First-principles data

NbTaC<sub>2</sub> (P4/mmm) by PET-OMAD-S (machine-learned potential) -> stiffness matrix element C44 100.3 GPa
Sb4As3I3 (C2/m), +1% biaxial strain in the (001) plane by DFT (LDA) -> volume 30 Å³/atom
GaBAsSb (Pmm2) by MACE-MPA-0 (machine-learned potential) (remark: doubtful: it relaxed to a cell whose proportions differ from the given one's by over 8%) -> formation energy 0.1 eV atom⁻¹
HInO<sub>2</sub> (Pmn2<sub>1</sub>) by DFT-PBE -> electron effective mass m* 0.23 mₑ